We ran r2SCAN+rVV10 on BaAs3 (C2/m, #12) and found that its formation energy is -0.80 eV per atom. We ran r²SCAN on NbLaN2 (Pnma, #62) and found that its density is 7.64 g/cm³, its energy above competing phases is 11 meV/atom, its cohesive energy is 6.44 eV/atom and its states at Fermi level is 0.31 per eV per atom.